Calculated properties

## tantalum nitride Ta₂N [P3̄1m, trigonal], point defect Ru_Ta
optB86b-vdW on r²SCAN geometries results
remark: not checked against measurements
solution energy (against bulk Ru and bulk Ta): 2.15 eV

## amorphous SiBCN (hydrogen content 8 at.%, cell composition Si₂₈B₂₄N₅₄C₈H₁₀), one CH4 molecule, lowest-energy solute site in one amorphous cell, centred 3.06 Å from the nearest atom of the solute-free host, minimum solute–host separation r(H–B) = 2.61 Å
r²SCAN on r²SCAN+rVV10 geometries results
remark: not checked against measurements; the glass is a bond-switching model; bonds of the glass change; for the intact gas, which may also react with the glass; counted from a lower form of the glass
solution energy (from the free gas, negative if bound): 0.00 eV